## reaction Ru(cymene)(chd)* → Ru(cyclo[C(C(CH3)2)CHCHC(CH3)CHCH])(chd)* + H* on Ru(0001) precovered with 3.8 NH per nm², 1.59 nm² cell, chd: 1,3-cyclohexadiene, cymene: p-cymene
harmonic transition-state theory on r2SCAN+rVV10//rev-vdW-DF2 results
remark: the same calculation in rev-vdW-DF2 missed its lab check on clean surfaces' barriers; the barrier may be too high, as the path starts above the reactants' lowest state; may be too fast, as any rise to the separated fragments isn't counted
log10 of the forward rate coefficient in s⁻¹ at 200 °C: 11.2
log10 of the forward rate coefficient in s⁻¹ at 300 °C: 11.6
log10 of the forward rate coefficient in s⁻¹ at 400 °C: 11.8

## loss of one N atom from adsorbed CH3C(CH2)(CH3)N to the surface, forming CH3C(CH2)CH3* and N*, on Si-terminated WSi2(112) in the tetragonal phase
harmonic transition-state theory on optB88-vdW//rev-vdW-DF2 results
remark: the same calculation in rev-vdW-DF2 missed its lab check on barriers
log10 of the forward rate coefficient in s⁻¹ at 200 °C: 7.7
log10 of the forward rate coefficient in s⁻¹ at 300 °C: 8.8
log10 of the forward rate coefficient in s⁻¹ at 400 °C: 9.6
log10(k_rev/s⁻¹) at 300 °C, per site at unit coverages: 8.6

## MoO(HCl)NCl* dissociation to MoONCl* + HCl* on β-Mo2N(001) (Mo/N termination)
harmonic transition-state theory on r2SCAN+rVV10//rev-vdW-DF2 results
remark: the same calculation in rev-vdW-DF2 missed its lab check on barriers; a bond is so stretched that an adsorbate may be little more than its pieces
log10 of the forward rate coefficient in s⁻¹ at 200 °C: 8.4
log10 of the forward rate coefficient in s⁻¹ at 300 °C: 9.2
log10 of the forward rate coefficient in s⁻¹ at 400 °C: 9.7

## the reaction Ir(C2H4)Cl2* → IrCl2* + C2H4* on Ir(111)
harmonic transition-state theory on optB88-vdW//rev-vdW-DF2 results
remark: the same calculation in rev-vdW-DF2 missed its lab check on barriers
log10 of the forward rate coefficient in s⁻¹ at 200 °C: 8.1
log10 of the forward rate coefficient in s⁻¹ at 300 °C: 8.9
log10 of the forward rate coefficient in s⁻¹ at 400 °C: 9.4

## reaction (EtCp)* → cyclo[C(CHCH3)CHCHCHCH]* + H* on Si-terminated IrSi(011) (axes b < a < c)
harmonic transition-state theory on RPBE//rev-vdW-DF2 results
log10 of the forward rate coefficient in s⁻¹ at 200 °C: 5.7
log10 of the forward rate coefficient in s⁻¹ at 300 °C: 6.9
log10 of the forward rate coefficient in s⁻¹ at 400 °C: 7.8
log10(k_rev/s⁻¹) at 300 °C, per site at unit coverages: 8.2

## reaction MoH2Cp2* → MoH2(cyclo[CCHCHCHCH])(Cp)* + H* on Mo(110) precovered with 11.4 H per nm², in-plane cell area 1.75 nm²
harmonic transition-state theory on r2SCAN+rVV10//rev-vdW-DF2 results
remark: the same calculation in rev-vdW-DF2 missed its lab check on clean surfaces' barriers; an adsorbed state may be short-lived; the barrier may be far too high, as the path may not begin at the reactant's lowest pose; may be too fast, as any rise to the separated fragments isn't counted
log10 of the forward rate coefficient in s⁻¹ at 200 °C: 4.0
log10 of the forward rate coefficient in s⁻¹ at 300 °C: 5.6
log10 of the forward rate coefficient in s⁻¹ at 400 °C: 6.7

## C2H6_ads → C2H5_ads + H_ads on silicon-terminated TiSi2(111) with the C54 structure
harmonic transition-state theory on rev-vdW-DF2 results
remark: this method missed its lab check on barriers
log10 of the forward rate coefficient in s⁻¹ at 200 °C: -2.4
log10 of the forward rate coefficient in s⁻¹ at 300 °C: -0.1
log10 of the forward rate coefficient in s⁻¹ at 400 °C: 1.5
log10(k_rev/s⁻¹) at 300 °C, per site at unit coverages: 2.1
log10 of the probability of reaction per surface impingement from the gas at 300 °C: -12.3

## CH2CHCH2_ad → CH2CCH2_ad + H_ad on δ-Ni2Si (100) (Ni-terminated, axes b < a < c)
harmonic transition-state theory on optB88-vdW//rev-vdW-DF2 results
remark: the same calculation in rev-vdW-DF2 missed its lab check on barriers
log10 of the forward rate coefficient in s⁻¹ at 200 °C: -0.1
log10 of the forward rate coefficient in s⁻¹ at 300 °C: 2.1
log10 of the forward rate coefficient in s⁻¹ at 400 °C: 3.7
log10(k_rev/s⁻¹) at 300 °C, per site at unit coverages: 8.3

## the reaction CH3C* → CH3* + C* on Si-terminated CoSi2(111)
harmonic transition-state theory on optB88-vdW//rev-vdW-DF2 results
remark: the same calculation in rev-vdW-DF2 missed its lab check on barriers; the surface itself rearranges
log10 of the forward rate coefficient in s⁻¹ at 200 °C: -8.8
log10 of the forward rate coefficient in s⁻¹ at 300 °C: -5.1
log10 of the forward rate coefficient in s⁻¹ at 400 °C: -2.5
log10(k_rev/s⁻¹) at 300 °C, per site at unit coverages: -0.6

## CCCC(ads) → 2 C2(ads) on Al3Ti(110) with Al termination
harmonic transition-state theory on optB88-vdW//rev-vdW-DF2 results
remark: the same calculation in rev-vdW-DF2 missed its lab check on barriers
log10 of the forward rate coefficient in s⁻¹ at 200 °C: 4.9
log10 of the forward rate coefficient in s⁻¹ at 300 °C: 6.5
log10 of the forward rate coefficient in s⁻¹ at 400 °C: 7.5
log10(k_rev/s⁻¹) at 300 °C, per site at unit coverages: 7.4

## dissociation of Al(Me-amd)Cl* into Al(Me-amd)* and Cl* on Al/Ir-terminated IrAl(110), Me-amd: N,N'-dimethylacetamidinate
harmonic transition-state theory on rev-vdW-DF2 results
remark: this method missed its lab check on barriers
log10 of the forward rate coefficient in s⁻¹ at 200 °C: 9.5
log10 of the forward rate coefficient in s⁻¹ at 300 °C: 10.5
log10 of the forward rate coefficient in s⁻¹ at 400 °C: 11.3
log10(k_rev/s⁻¹) at 300 °C, per site at unit coverages: 9.7

## CH3CC(ads) → CH2CC(ads) + H(ads) on the Co(0001) surface
harmonic transition-state theory on rev-vdW-DF2 results
remark: this method missed its lab check on barriers
log10 of the forward rate coefficient in s⁻¹ at 200 °C: 6.5
log10 of the forward rate coefficient in s⁻¹ at 300 °C: 7.6
log10 of the forward rate coefficient in s⁻¹ at 400 °C: 8.3
log10(k_rev/s⁻¹) at 300 °C, per site at unit coverages: 8.9